crystal; case; method; remark; ¹⁷O quadrupolar coupling constant C_Q [MHz]
amorphous indium gallium oxide with an atomic In:Ga ratio of 1:2; O atom (bonded to 3 Ga at 1.83 to 1.94 Å), defect-free quenched configuration #6; r²SCAN with semicore states; "such values missed their lab check; a learned potential made the glass"; 6.43
amorphous indium zinc oxide with an atomic In:Zn ratio of 5:1; "O atom (bonded to 4 In; 3.62 Å from the defect) at interstitial H (charge -1; as a hydroxyl; nearest metals Zn at 2.5 Å, Zn at 2.7 Å, In at 2.8 Å, In at 2.8 Å and In at 2.9 Å)"; LAK on r²SCAN geometries; "such values missed their lab check; a learned potential made the glass; it may ionize in a larger cell; metals trap two of the electrons, and in HSE06 such forms are almost never as stable as charge +1"; -1.50